DFT results

Ni(PF3)4 adsorbed on the Al-terminated Ni2Al3(10-11) surface by r2SCAN+rVV10//rev-vdW-DF2 (remark: the same calculation in rev-vdW-DF2 missed its lab check on binding energies) → Gibbs free energy change on adsorption (harmonic) at 200 °C and 10 Pa 0.74 eV, Gibbs free energy change on adsorption (harmonic) at 300 °C and 10 Pa 1.00 eV, Gibbs free energy change on adsorption (harmonic) at 400 °C and 10 Pa 1.25 eV